DFT results

NiFe (R-3m) by DFT (PBEsol) → unit cell dimension a 2.470 Å, lattice parameter c 12.21 Å, density ρ 8.847 g/cc, mean nearest-neighbor separation 2.470 Å [experiment: NiFe (tetrataenite, P4/mmm): density 8.275 g/cm³ (calculated from cell)]
PbRu2HfO6 (P4/mmm, no. 123) by r2SCAN meta-GGA → Fermi-level density of states 0.606 states/eV per atom
KCuMnN2 (P-4m2, no. 115) by DFT (PBEsol) → electronic density of states near the Fermi level (within about 0.2 eV) 0.491 states/eV per atom, spin polarisation of the electronic states near the Fermi level 45.95 %, maximum spin magnetic moment on a single atom 2.739 Bohr magnetons
CoPdNi2Ge4 (Pm, no. 6) by r2SCAN meta-GGA (remark: doubtful: it includes the strain energy of another functional's geometry) → ΔEf -0.26 eV/atom
LiNi3Cu3Ge (Amm2, no. 38) by MACE-MPA-0 (machine-learned potential) → atomic volume 11.7 Å^3/atom
Ag2Bi3 (P-3m1) by DFT (PBE) → atomic volume 28.1 Å^3/atom
GeGa2Se2Te2 (I-4m2) by DFT (PBE) → atomic volume 25.5 Å^3/atom
ScGaAl2O6 (R3) by SevenNet-l3i5 (machine-learned potential) → softest optical mode frequency at q = 0 (negative if unstable) 179.3 cm-1
Pt4InGa (P-6m2) by DFT-LDA → atomic volume 15.4 Å^3/atom
Hf2TaC3 (I4/mmm, no. 139) by WC → atomic volume 11.8 Å^3/atom
HfCl3 (P63/mcm, no. 193) by DFT-LDA (remark: doubtful: the k-mesh, or the interpolation on it, may be too coarse) → Fermi-level density of states 0.363 states/eV per atom
Ge2SSe, two-dimensional crystal by HSE06@PBE → calculated bandgap 1.39 eV
SnSiO4 (Cmmm, no. 65), +4.5% [100]/[010] shear strain by rigid-ion Morse (force field) → softest optical mode frequency at q = 0 (negative if unstable) -216.7 cm-1
MoSbF (P-6m2, no. 187), cell parameters taken from MoAsF by DFT-LDA → calculated bandgap 0.00 eV
Ge4SSe3 (Pm, no. 6), at 2 GPa by HSE06 hybrid DFT → calculated smallest valence-to-conduction band gap at the same k-point 1.454 eV
HfPdAl (F-43m, no. 216) by DFT (PBEsol) (remark: without LO-TO splitting) → top zone-centre optical mode 247 cm-1